When Co2 Cr1 Mn1 [#123] is calculated with r²SCAN, the absorption cross section per particle volume (C_abs/V) for a small sphere immersed in water, 400 to 700 nm is 9.3 μm²/μm³ and the absorption cross section per particle volume (C_abs/V) for a small sphere immersed in water, 700 to 1350 nm is 3.2 μm²/μm³.
We ran r²SCAN on Rh1 Zn2 Zr3 [#123] and found that its absorption cross section per particle volume (C_abs/V) for a small sphere immersed in water, 400 to 700 nm is 18 μm²/μm³ and its absorption cross section per particle volume (C_abs/V) for a small sphere immersed in water, 700 to 1350 nm is 4.3 μm²/μm³.
We ran r²SCAN on Ca2Rh5GaSi2 [P4/mbm] and found that its absorption cross section per particle volume (C_abs/V) for a small sphere immersed in water, 400 to 700 nm is 19 μm²/μm³ and its absorption cross section per particle volume (C_abs/V) for a small sphere immersed in water, 700 to 1350 nm is 5.7 μm²/μm³.
When Pd6AlSe2 [I4mm] is calculated with r²SCAN, the absorption cross section per particle volume (C_abs/V) for a small sphere immersed in water, 400 to 700 nm is 19 μm²/μm³ and the absorption cross section per particle volume (C_abs/V) for a small sphere immersed in water, 700 to 1350 nm is 3.5 μm²/μm³.